Calculated properties

Formula & System & Functional & Remark & Result \\
\hline
low-cristobalite SiO2(101) carrying 4.9 single (Q³) SiOH groups per 100 Å² & reaction Y-O-H* + ZrCl4 → Y-O-ZrCl3* + HCl (next cycle's ligand exchange; following O-H* + YCp3 → O-Y(C5H5)2* + CpH and then O-Y(C5H5)2* + H2O → O-Y(C5H5)(OH)* + CpH and then O-Y(C5H5)(OH)* + H2O → O-Y(OH)2* + CpH; the grafted Y is bonded to three O and one OH of the surface), cell area 1.63 nm² & r²SCAN+rVV10 & a surface group had already gained or lost an atom, unlike in the equation; the starting fragment isn't quite the equation's & vacuum-aligned highest occupied eigenvalue of the slab in the final state without any gas-phase product -7.70 eV; lowest unoccupied energy level of the product slab with respect to vacuum, without any gaseous by-product -2.79 eV; post-step minus pre-step surface dipole moment per cell (outward positive, any released gas excluded) -0.65 e Å \\
Si(110):F (1 F per top Si) & etch step (*Si)(*SiF)2SiF + NH3(g) → (*Si)(*SiF)2Si(NH2) + HF(g) (NH3 replacing F), cell area 1.25 nm² & r²SCAN+rVV10 & its k-points omit Γ, so the gap may be too wide & E_HOMO (slab, before reaction, vs. vacuum) -7.01 eV; lowest unoccupied level of the slab relative to the vacuum level before reaction -5.02 eV; vacuum-aligned highest occupied level of the product slab, free of gaseous products -6.73 eV; vacuum-aligned lowest unoccupied level of the product slab, free of gaseous products -4.72 eV \\